First-principles data

According to MS0, AlGa4InSb6 (space group No. 25) has an E_form of -0.15 eV per atom.

According to rVV10, Pt2TiS2Se4 (space group No. 156) has an E_form of -0.66 eV per atom.

At the revTPSS level, HfWSe4 (space group P2/m) (remark: doubtful: it includes the strain energy of another functional's geometry) shows an E_form of -0.77 eV per atom.

At the DFT-LDA level, ordered Mg0.5Hg0.5SiAs2 (space group No. 40) (remark: doubtful: it includes the strain energy of another functional's geometry) shows an E_form of -0.07 eV per atom.

At the AM05 level, CoRuSi4 (space group No. 166) (remark: doubtful: it includes the strain energy of another functional's geometry) shows an E_form of -0.43 eV per atom.

At the r2SCAN meta-GGA level, Ta3ZrSi3Ge (space group No. 6) shows an E_form of -0.46 eV per atom.

At the HSE06 hybrid DFT level, ordered CsMgZn3As1.5P1.5 (space group No. 42) (Fmm2 atomic arrangement with 47% mixed pairs) shows an E_form of -0.49 eV per atom.

At the GGA-PBEsol level, ZnGaSbS (space group R3m) shows an E_form of -0.36 eV per atom.

According to SCAN, AuLi2 (space group Immm) (remark: doubtful: it includes the strain energy of another functional's geometry) has an E_form of -0.57 eV per atom.

According to PET-OMat-S (machine-learned potential), ordered Ba3Mg0.5Hg0.5 (space group No. 139) has an E_form of -0.14 eV per atom.

According to GGA-PBEsol, Hf2C (space group No. 164) has an E_form of -0.68 eV per atom.

At the GGA-PBEsol level, Au4AgCuAl2 (space group R-3m) shows an E_form of -0.27 eV per atom.

According to PET-OMat-S (machine-learned potential), BAl4As4Sb (space group I-4m2) has an E_form of -0.16 eV per atom.

At the r2SCAN meta-GGA level, Pd3Se (space group Cmcm) shows an E_form of -0.19 eV per atom.

At the rMS-RPBEl level, LiSe8 (space group No. 8) (remark: doubtful: it includes the strain energy of another functional's geometry) shows an E_form of 0.03 eV per atom.

At the optB88-vdW level, Pt7LiCu4 (space group Pmm2) (remark: doubtful: it includes the strain energy of another functional's geometry) shows an E_form of -0.17 eV per atom.